Calculated properties

DD-PBE0 on HSE06 geometries predicts that Cd on Ga's site next to Sc on Ga's site in wurtzite GaN (P63mc) (charge 0, spin 1/2, about Cs symmetry, nucleus: Ga with 4 N at 1.89 to 1.96 Å, 3.92 Å from the atom with the most spin, mean of 2 alike) has a nuclear quadrupole coupling constant (NQCC) of gallium-69 of -8.44 MHz and an integrated spin magnetization in the atom's Voronoi volume of -0.001 electrons.